DFT results

BaGeF6 (R-3m); r2SCAN shifted to the HSE06 gap; ordinary refractive index at 589 nm: 1.49; refractive index n<sub>c</sub> at 589 nm: 1.50
monoclinic KFeP<sub>2</sub>S<sub>7</sub> (C2); r2SCAN shifted to the HSE06 gap; n (λ = 589 nm, E nearly ⊥ ab): 2.30; index of refraction for b-polarized light (589 nm): 2.59; refractive index at 589 nm in a direction 7° from the a axis: 2.71
monoclinic Na<sub>2</sub>In<sub>2</sub>B<sub>2</sub>P<sub>4</sub>O<sub>16</sub>(OH)<sub>2</sub> (P2<sub>1</sub>/c); r2SCAN shifted to the HSE06 gap; index of refraction for b-polarized light (589 nm): 1.60; refractive index at 589 nm in a direction 20° from the a axis: 1.61; 589 nm refractive index for polarization 51° off the c-axis: 1.62
triclinic Ba<sub>4</sub>HfN<sub>4</sub> (P-1); r2SCAN shifted to the HSE06 gap; refractive index at 589 nm in a direction 19° from the b axis: 2.71; 589 nm refractive index for polarization 42° off the c-axis: 2.79; refractive index at 589 nm in a direction 43° from the a axis: 3.02
monoclinic Li<sub>4</sub>PtCrO<sub>6</sub> (C2); r2SCAN shifted to the HSE06 gap; 589 nm refractive index for polarization 3° off the c-axis: 2.31; principal refractive index at 589 nm (axis close to the bc-plane normal): 2.81; index of refraction for b-polarized light (589 nm): 3.10
monoclinic C<sub>14</sub>H<sub>20</sub>BN (P2<sub>1</sub>/m); r2SCAN+rVV10 shifted to the HSE06 gap; index of refraction for b-polarized light (589 nm): 1.64; refractive index at 589 nm in a direction 47° from the a axis: 1.79; 589 nm refractive index for polarization 33° off the c-axis: 1.87
rhombohedral Li<sub>2</sub>PbCdBr<sub>6</sub> (R3); r2SCAN+rVV10 shifted to the HSE06 gap; ordinary refractive index at 589 nm: 2.13; refractive index n<sub>c</sub> at 589 nm: 2.09
monoclinic Ag<sub>5</sub>Ni<sub>2</sub>F<sub>12</sub> (C2/m); r2SCAN+U shifted to the HSE06 gap; index of refraction for b-polarized light (589 nm): 2.31; 589 nm refractive index for polarization 22° off the c-axis: 1.49; refractive index at 589 nm in a direction 37° from the a axis: 1.67
tetragonal NaBiCd<sub>2</sub>F<sub>8</sub> (I4/mmm); r2SCAN shifted to the HSE06 gap; ordinary refractive index at 589 nm: 1.65; refractive index n<sub>c</sub> at 589 nm: 1.66
triclinic C<sub>40</sub>H<sub>34</sub>N<sub>4</sub> (P-1); r2SCAN+rVV10 shifted to the HSE06 gap; 589 nm refractive index for polarization 38° off the c-axis: 1.67; refractive index at 589 nm in a direction 42° from the b axis: 2.43; refractive index at 589 nm in a direction 35° from the a axis: 5.07
monoclinic Ni<sub>17</sub>O<sub>4</sub>(AsO<sub>6</sub>)<sub>2</sub>(AsO<sub>4</sub>)<sub>4</sub> (P2/m); r2SCAN+U shifted to the HSE06 gap; refractive index at 589 nm in a direction 9° from the a axis: 2.01; index of refraction for b-polarized light (589 nm): 2.03; n (λ = 589 nm, E nearly ⊥ ab): 2.03
tetragonal LiLaOS (P4/nmm); r2SCAN shifted to the HSE06 gap; ordinary refractive index at 589 nm: 2.25; refractive index n<sub>c</sub> at 589 nm: 2.20